First-principles data

When the reaction Ru(Me-amd)(CO)* → Ru(Me-amd)* + CO* on Ru(10-11) (Me-amd: N,N'-dimethylacetamidinate) is calculated with RPBE//rev-vdW-DF2 (remark: this method puts whole depositions too far uphill; close to its periodic image, so may depend on the cell's size), the reaction energy relative to isolated adsorbed species, without coadsorbate interactions is -0.12 eV.
We ran HSE06-D3(BJ)//r²SCAN+rVV10 on the reaction In(CH3)3(g) → In(CH3)2* + CH3* (dissociative adsorption; In(CH3)2 goes to the As atom and CH3 to the Ga atom) at two top atoms that surface each other across a trough (bare Ga and bare As) on clean GaAs(110) (1.35 nm² cell) (remark: not checked against measurements) and found that its energy of the product relative to the separated reactants is -1.65 eV.
We ran HSE06-D3(BJ)//r²SCAN+rVV10 on the reaction O-H* + MoCl5 → O-MoCl4* + HCl at a full inhibitor layer of hexanethiol (bound by HexSH + OH* → C6H13S* + H2O; 4.5 per nm²) on amorphous Al2O3 with 7.2×10¹⁴ OH/cm² (slab cell with a surface area of 1.11 nm²) (remark: not checked against measurements; one patch of a glass that a learned potential made; the slab has a lower form) and found that its ΔE, separated reactants → separated products is 0.19 eV.
When the SiH_ads → H_ads + Si_ads step on the Si-terminated NbSi2(10-12) surface is calculated with optB88-vdW//rev-vdW-DF2 (remark: not checked against measurements), the reaction energy relative to isolated adsorbed species, without coadsorbate interactions is -0.05 eV.
We ran HSE06-D3(BJ)//r²SCAN+rVV10 on the reaction Ge2H6(g) → GeH3* + GeH3* (dissociative adsorption; GeH3 goes to the Ge atom and GeH3 to the Si atom) at the two atoms of one dimer (bare Ge and bare Si) on otherwise hydrogen-covered germanium (001)-(2×1) surface (lateral cell area of 2.56 nm²) (remark: not checked against measurements; other bonds change too; the product isn't quite the equation's) and found that its energy of the product relative to the separated reactants is -1.20 eV.
We ran optB88-vdW//r²SCAN+rVV10 on the reaction Hf(NEtMe)4 → C12H31HfN4* + H* (by C-H scission; Hf(NEtMe)4 = tetrakis(ethylmethylamido)hafnium) on bare Cu(100) (1.01 nm² cell) (remark: not checked against measurements) and found that its energy change from isolated reactants to adsorbed products, surface annealed is -1.34 eV.
When amidine formation on Rh(111) via Me-amd(ad) + H2O2(ad) → HMe-amd(ad) + OOH(ad) (HMe-amd: N,N'-dimethylacetamidine, Me-amd: N,N'-dimethylacetamidinate) is calculated with RPBE//rev-vdW-DF2 (remark: not checked against measurements; a bond is so stretched that an adsorbate may be little more than its pieces), the reaction energy relative to isolated adsorbed species, without coadsorbate interactions is 0.26 eV.
We ran r²SCAN+rVV10//rev-vdW-DF2 on the elementary step MoO2Br2(ads) + H(ads) → MoO2Br(ads) + HBr(ads) on tetragonal MoSi2(112) with Si termination (remark: this method puts whole depositions too far uphill; the surface itself rearranges) and found that its reaction energy relative to isolated adsorbed species, without coadsorbate interactions is 0.69 eV.
When the ligand transfer Cl* + BBr3 → Br* + BClBr2, which hands Br to a top Hf atom (originally bonded to 4 O and 3 Cl) on chlorinated (-111)-oriented slab of monoclinic HfO2 with 9.2 × 10¹⁴ chlorine atoms per cm² (A = 1.31 nm² per surface cell) is calculated with ωB97M-V//r²SCAN+rVV10 (remark: not checked against measurements; a far lower form of the product probably exists; includes the strain of a crowded layer), the E_rxn, isolated reactants to isolated products is -0.07 eV, the reaction energy with products still adsorbed, relative to the separated reactants is -0.43 eV and the desorption energy of the product molecule is 0.36 eV.
We ran HSE06-D3(BJ)//r²SCAN+rVV10 with a CCSD(T) cluster correction on the etch step (*O)SiCl3 + HCl(g) + H2O(g) → *OH + H2O(g) + SiCl4(g) (HCl breaking the last Si-O back bond, with H2O as the proton's relay; once the site has reacted with 2 HCl) on amorphous SiO2 with a surface OH concentration of 4.1 × 10¹⁴ cm⁻² (Si site with initial bond lengths Si-O 1.61 Å and Si-Cl 2.01, 2.03, 2.04 Å, breaking the 1.61 Å bond, 1.45 nm² cell) (remark: not checked against measurements; one patch of a glass that a learned potential made; one site of one small amorphous model; the surface is metastable, as it has a lower form) and found that its E(separated products) − E(separated reactants) is 0.40 eV, its relative energy of the adsorbed product state (separated reactants = 0) is -0.21 eV and its energy required to desorb both gaseous products is 0.61 eV.
We ran RPBE//rev-vdW-DF2 on the reaction RuF* → Ru* + F* on Ru/Si-terminated CsCl-type RuSi(110) (remark: this method puts whole depositions too far uphill) and found that its reaction energy relative to isolated adsorbed species, without coadsorbate interactions is 0.15 eV.
We ran optB88-vdW//r²SCAN+rVV10 on the reaction O-H* + Ru(C6H6)(chd) → O-Ru(chd)(C6H6·H)* (Ru(C6H6)(chd) = (benzene)(1,3-cyclohexadiene)ruthenium) on Cu2O(100) slab with 5.6 bridge-bonded OH per nm² (native Cu oxide model) (slab cell with a surface area of 1.43 nm²) (remark: not checked against measurements) and found that its adsorbed-product state energy with respect to the isolated reactants is 0.14 eV.